First-principles data

RPBE//r2SCAN+rVV10 run on α-cristobalite SiO2(101) with 4.9 F per nm², etch step (*O)SiF3 + HF(g) + NH3(g) → *OH + NH3(g) + SiF4(g) (HF breaking the last Si-O back bond, with NH3 as the proton's relay; once the site has reacted with 2 HF), 1.63 nm² cell (remark: not checked against measurements) finished: ΣE(isolated products) − ΣE(isolated reactants) = -0.54 eV, reaction energy from separated reactants to adsorbed products = -0.68 eV, product desorption energy (total for both gas molecules) = 0.14 eV
r2SCAN+rVV10//rev-vdW-DF2 run on reaction Al(N(CH3)2)2(dmap)* → Al(N(CH3)2)(dmap)* + N(CH3)2* on Al/Cu-terminated η2-CuAl(001) (axes b < c < a), dmap: 1-dimethylamino-2-propoxide (remark: this method puts whole depositions too far uphill) finished: energy change of the surface reaction, each species adsorbed on its own = 0.41 eV
rev-vdW-DF2 on r2SCAN+rVV10 geometries run on hydrogenated amorphous SiCN with 21 atomic percent hydrogen (simulated as Si46N32C26H28), reaction Si-C + H2 → Si-H + H-C of one molecule with one Si-C bond, cleavage of one 2.03 Å bond chosen for a low-lying transition state, between an attacked Si bonded to 2 N and 2 C and a leaving C bonded to 4 Si at 112°, 121° and 131° to the cleaved bond (remark: the same calculation in r2SCAN+rVV10 missed its lab check on reaction energies; the glass is a bond-switching model; this glass's gap and easiest reactions may be those of defects) finished: energy of reaction from the separated gas molecule and glass, negative when energetically favored = -0.10 eV
rev-vdW-DF2 run on SiHI2* dissociation into SiI2* and H* on Si-terminated Mo3Si(110) with 4.4 preadsorbed Cl atoms per nm², periodic surface cell of 1.35 square nanometres (remark: not checked against measurements; the layer rearranges into a higher form than its reference, and a lower one may exist) finished: energy change of the surface reaction, each species adsorbed on its own = 0.18 eV
r2SCAN+rVV10//rev-vdW-DF2 run on reaction Hf(MeCp)2(NH3)* → Hf(MeCp)(NH3)* + (MeCp)* on Hf/N-terminated HfN(100) (remark: this method puts whole depositions too far uphill) finished: energy change of the surface reaction, each species adsorbed on its own = -0.53 eV
ωB97M-V//r2SCAN+rVV10 run on GaF3(01-12) at its fivefold site, ligand transfer F* + SOCl2 → Cl* + SOFCl, which hands Cl to a top Ga atom (originally bonded to 5 F), in-plane supercell area: 2.01 nm2 (remark: not checked against measurements; the ligand ends on another atom) finished: E(separated products) − E(most strongly bound state found) = 1.36 eV
rev-vdW-DF2 run on reaction Ti(CH3)2(Cp)* → Ti(CH3)2* + (Cp)* on N/Ti-terminated TiN(100) (remark: this method puts whole depositions too far uphill) finished: energy change of the surface reaction, each species adsorbed on its own = 1.19 eV
HSE06-D3(BJ)//r2SCAN+rVV10 run on β-Si3N4(10-10) with surface group densities of 4.5 nm⁻² for NH2 and 4.5 nm⁻² for NH, etch step (*N)2SiF2 + HCl(g) → (*N)SiClF2 + *NH (HCl breaking the Si-N back bond; once the site has reacted with 1 HF), lateral cell size: 1.32 nm² (remark: not checked against measurements; other bonds change too) finished: reaction energy E_rxn of product formation at the best site located, referenced to infinitely separated reactants = -0.72 eV